Compound; Space group; Method; Remark; Net moment [μB per atom]
monoclinic Ba2SrMoO6; P2_1/c, #14; r2SCAN; -; 0.00
Tb2Hf2O7; Ama2; HSE06; 4f moments left out; 0.00
monoclinic Hf2Zr2NbC4N; C2/m, #12; r2SCAN; -; 0.00
NbS2I2; C2/m; r2SCAN+D4; -; 0.00
orthorhombic DyAl3C3; Pnma, #62; r2SCAN+rVV10; 4f moments left out; 0.00
orthorhombic TaWAl3Si; C222_1, #20; r2SCAN; -; 0.00
orthorhombic sodium peroxide (Na2O2); Cmce, #64; r2SCAN; -; 0.00
orthorhombic Al2VO5; Cmcm, #63; HSE06; the magnetic order is undecided; 0.12
Bi2Ge2O7; Fd-3m; r2SCAN; -; 0.00
HfNb2Te9; P21/m; r2SCAN+rVV10; -; 0.00
rutile zinc fluoride; -; r2SCAN; -; 0.00
orthorhombic CsMgScS3; Cmcm, #63; r2SCAN+rVV10; -; 0.00
monoclinic Cu23ZnThAs7S32; Cm, #8; r2SCANh; -; 0.00
triclinic Cu24AsSe6S5; P1, #1; r2SCAN; -; 0.00
cubic potassium auride (KAu); P2_13, #198; r2SCAN; -; 0.00
cubic Y3Au3Sb4; I-43d, #220; r2SCAN; -; 0.00